Calculated properties

clean GaN(10-10), surface Ga atom (bonded to 3 N, and to Cl of the adsorbate; 0.1 Å below the adsorbate-free surface's top heavy atom; Ga-N 1.82 to 1.94 Å, Ga-adsorbate Cl 2.31 Å; one of 2 alike) beside intact adsorbed Si2Cl6, 1.01 nm⁻² coverage / HSE06 ΔSCF on r²SCAN+rVV10 geometries (remark: its lab check passed, but had no case like this; partly dissociated, with a bond stretched by over 18%; at best metastable, as a reacted form is lower) / Ga 2p3/2 chemical shift referenced to the substrate's own Ga 2p3/2 line 0.28 eV
a single Nb adatom on Pd(100) / transition-state theory on r²SCAN+rVV10 with PBEsol's prefactor (remark: this method missed its lab check on barriers; the adatom is metastable, as it's lower once it enters or rearranges the surface; the slab's magnetism may be an artefact; the prefactor is assumed, and may be tenfold off) / rate per path of the adatom exchange mechanism with a surface-layer atom at 25 °C 2.9e+08 s⁻¹ / rate per path of the adatom exchange mechanism with a surface-layer atom at 100 °C 1.9e+09 s⁻¹ / rate per path of the adatom exchange mechanism with a surface-layer atom at 250 °C 1.7e+10 s⁻¹ / rate per path of the adatom exchange mechanism with a surface-layer atom at 400 °C 5.8e+10 s⁻¹
Si3Ge (P-4m2) with a substitutional As concentration of 1.9×10²⁰/cm³ (0.521% of Si lattice sites), ordered alloy, periodic array of neutral dopants, site beside 2 Si and 2 Ge, at the undoped r2SCAN lattice, a competing form, moved to the site beside 4 Si, site symmetry -42m / r²SCAN (remark: not checked against measurements) / energy relative to the favoured configuration with site symmetry mm2 0.04 eV / average bond length around As 2.431 Å / As displacement from the substitutional site 0.00 Å
dicobalt hexacarbonyl tert-butylacetylene adsorbed on bare rutile SnO2(110), intact molecule, surface coverage 0.78 nm^-2 / r²SCAN+rVV10 / q_ads (Bader, net) 0.04 e / vacuum level shift upon adsorption -1.41 eV
amorphous gallium zinc oxide with an atomic Ga:Zn ratio of 1:1, O atom (bonded to 4 Zn; 3.14 Å from the defect) at an O vacancy (charge 0; the missing O was bonded to 2 Ga and 2 Zn; nearest metals Ga at 1.2 Å, Ga at 1.6 Å, Zn at 2.4 Å, Zn at 2.4 Å and Zn at 3.4 Å) / LAK on r²SCAN geometries (remark: such values missed their lab check; a learned potential made the glass) / C_Q(¹⁷O) -1.44 MHz
O vacancy with added H and F near the interface of monoclinic HfO2(001) on amorphous SiO2, m-HfO2 side of interface 1, defect-interface separation 0.7 Å / HSE (remark: one site in one model; not checked against measurements) / passivation reaction energy (negative if exothermic) exchanging atoms with H2 molecules and F2 molecules (Fermi level at mid-gap of monoclinic HfO2) -5.10 eV / passivation reaction energy (negative if exothermic) from HF (Fermi level at mid-gap of monoclinic HfO2) -2.19 eV
a-In–Ga–Zn–O with cation ratio In:Ga:Zn = 5:1:6, 6 Ga atoms, sample 6, generated by quenching, no defect introduced / r²SCAN (remark: not checked against measurements; a learned potential made the glass) / initial-state Ga 1s core-electron binding energy (CEBE) relative to the mean of all Ga atoms, averaged across the 5 with bonds to 4 O -0.01 eV
orthorhombic antipolar Hf0.5Zr0.5O2 (space group No. 61, Pbca) containing lanthanum on 12.5% of its cation sites and charge-balancing oxygen vacancies on 3.12% of its O sites, Hf14Zr14La4O62 SQS supercell, one configuration, matched to the polar phase's (001) plane at +2% biaxial strain, own lowest-energy orientation / r²SCAN+rVV10 (remark: not checked against measurements; the polar phase is strongly distorted) / ΔE relative to the polar Pca2_1 film -11.6 meV per formula unit
monolayer GaSe-type InS on a polar monolayer of α-In2Se3-type Ga2Se3, 1×1 on 1×1 cells, the polar layer strained to fit, the polar layer's dipole towards GaSe-type InS, which lies on its fourfold side / HSE06 on r²SCAN+rVV10 geometries (remark: not checked against measurements) / conduction band offset (GaSe-type InS's edge minus the polar layer's) -0.656 eV / conduction band edge of GaSe-type InS relative to the vacuum below the polar layer -5.509 eV
polar orthorhombic (Pca21) Hf0.5Zr0.5O2 with N on 3.12% of the anion sites and compensating vacancies on 1.56% of the O sites, (001) film at -2% biaxial strain, one quasi-random Hf16Zr16O61N2 cell, uniform polarization reversal with oxygen crossing the cation planes, through Pbcm / HSE06 on r²SCAN+rVV10 geometries / theoretical VBM–CBM gap (at the transition state) 4.30 eV
O vacancy in the near-interface region of the SiO2/4H-SiC stack with polar interfaces, model 3, SiO2 on C-face 4H-SiC(000-1), 5.2 Å from interface 2 into the amorphous SiO2, 2 Si neighbours, Fermi level at the valence-band maximum of 4H-SiC, relative to O2 molecules / HISS (remark: one site in one model; not checked against measurements) / defect formation energy in charge state +1 5.73 eV / defect formation energy in charge state 0 6.36 eV
an O vacancy near the interface of amorphous HfO2 on amorphous In2O3, 5.4 Å into the amorphous HfO2 from interface 1, at a site bonded to 2 Hf / HSE (remark: one site in one model; this method missed its lab check) / isotropic part of the 177Hf hyperfine tensor at the atom with the largest spin, charge state +1 749.0 MHz
bond scission of adsorbed CH2CCH2 that gives CH2CCH* and H* on cobalt (0001) / harmonic transition-state theory on r²SCAN+rVV10//rev-vdW-DF2 (remark: the same calculation in rev-vdW-DF2 missed its lab check on barriers; the program warned about an electronic state; the saddle is mainly another motion than the bond's breaking) / log10 kf(200 °C) in s⁻¹ 11.4 / log10 kf(300 °C) in s⁻¹ 11.7 / log10 kf(400 °C) in s⁻¹ 11.8
inward diffusion of H on Mo/Si-terminated MoSi2 (110) (tetragonal), 1.9 × 10¹⁴ H atoms/cm², from the preferred subsurface site in the top 2.15 Å to the preferred site 2.15–4.3 Å deep, tunneling not included / RPBE + harmonic transition-state theory on rescaled rev-vdW-DF2 geometries and vibrations (remark: not checked against measurements) / log10 k (k in s⁻¹) at 200 °C 6.7 / log10 k (k in s⁻¹) at 300 °C 7.8 / log10 k (k in s⁻¹) at 400 °C 8.6
WF6 adsorbed on InP(100)-(2×2), ending in P dimers with one H each, intact molecule, surface coverage 0.72 nm^-2 / rev-vdW-DF2//r²SCAN+rVV10 (remark: not checked against measurements) / E_ads (negative for stable adsorption) -0.40 eV
amorphous gallium zinc oxide with an atomic Ga:Zn ratio of 5:1, O atom (bonded to 3 Ga; 3.30 Å from the defect) at interstitial H (charge +1; as a hydroxyl; nearest metals Ga at 2.3 Å, Ga at 2.4 Å, Ga at 2.6 Å, Zn at 2.6 Å and Ga at 3.1 Å) / LAK on r²SCAN geometries (remark: such values missed their lab check; a learned potential made the glass) / C_Q(¹⁷O) 5.15 MHz